Calculated properties

According to r2SCAN+rVV10, a single Y adatom on Ru(0001) has a shortest distance to an Ru atom at the most stable adsorption site of 2.69 angstrom, an adsorption height at the most stable site, measured from the clean surface's topmost atom of 2.15 angstrom, a net Bader charge at the lowest-energy adsorption site of 1.42 e, an adatom local spin magnetic moment, magnitude, by Hirshfeld analysis at the energetically most favorable site of 0.00 μ_B and a hcp-hollow energy minus fcc-hollow energy of -0.192 eV.